triiron silicide (100) surface (space group Pm-3n, no. 223) | r²SCAN | E_vac − EF: 3.88 eV
InTiO3 (space group P6_3/mcm, no. 193) | r²SCAN+U | calculated direct band gap: 3.10 eV